compound & case & theory & remark & result \\
\hline
bare Rh(111) & C atom (bonded to H and 2 C, and to Rh of the surface; one of 3 alike) of intact adsorbed Pt(MeCp)Me3, coverage 1.01 per nm² & RPBE ΔSCF on r²SCAN+rVV10 geometries & not checked against measurements; partly dissociated, with a bond stretched by over 18% & core-level C 1s binding-energy shift (relative to C bonded to H, 2 C and Pt in gaseous Pt(MeCp)Me3, a mean over 3 such atoms, after adding the adsorbate-free surface's work function) -1.35 eV \\
bare Ti(0001) & C atom (in C2H3O; bonded to O and C, and to 3 Ti of the surface) of reacted acetic acid (split into C2H3O (on Ti) and OH (on Ti)), coverage 0.84 per nm² & PBEsol ΔSCF on r²SCAN+rVV10 geometries & not checked against measurements; other products may be lower & work-function-corrected C 1s BE shift (adsorbate-free surface Φ added) relative to C bonded to 2 O and C in gas-phase AcOH -6.03 eV \\
F/a-SiO$_2$ at 4.1 F atoms nm⁻² & C atom (bonded to 2 H, N and C; C-N 1.51 Å, C-C 1.52 Å) of intact adsorbed Hf(NEt2)4, coverage 0.69 per nm² & r²SCAN ΔSCF on r²SCAN+rVV10 geometries & not checked against measurements; one small patch, and a learned potential made the glass; the surface is metastable, as it has a lower form & core-level C 1s binding-energy shift (relative to C bonded to 2 H, N and C in gaseous Hf(NEt2)4, a mean over 8 such atoms) 1.07 eV; initial-state part of the C 1s shift (relative to C bonded to 2 H, N and C in gaseous Hf(NEt2)4, a mean over 8 such atoms) 1.71 eV; final-state (screening) part of the C 1s shift (relative to C bonded to 2 H, N and C in gaseous Hf(NEt2)4, a mean over 8 such atoms) -0.64 eV \\
clean MgO(100) slab & C atom (bonded to 3 H and C; one of 6 alike) of intact adsorbed SiH2(NHtBu)2, coverage 0.71 per nm² & PBEsol ΔSCF on r²SCAN+rVV10 geometries & not checked against measurements & core-level C 1s binding-energy shift (relative to C bonded to 3 H and C in gaseous SiH2(NHtBu)2) -0.86 eV \\